{"compound": "YCuAuIn", "space_group": "F-43m", "method": "r2SCAN meta-GGA", "Y 4d partial density of states at the Fermi level per eV per Y atom": 0.65, "Cu 3d partial density of states at the Fermi level per eV per Cu atom": 0.092, "Au 5d partial density of states at the Fermi level per eV per Au atom": 0.070, "In 5s partial density of states at the Fermi level per eV per In atom": 0.023, "In 5p partial density of states at the Fermi level per eV per In atom": 0.36}